Calculated properties

## a-InGaZnO4 (cooling rate 270 K/ps), O atom (bonded to 1 In, 1 Ga and 1 Zn; 3.52 Å from the defect) at an O vacancy holding one H (charge +1; as H on metal; the missing O was bonded to 1 In, 1 Ga and 2 Zn; nearest metals Ga at 1.9 Å, Zn at 2.4 Å, Zn at 2.5 Å, In at 2.8 Å and Ga at 3.3 Å)
HSE06 on r²SCAN geometries results
remark: such values missed their lab check; a learned potential made the glass
¹⁷O quadrupolar coupling constant C_Q: -4.90 MHz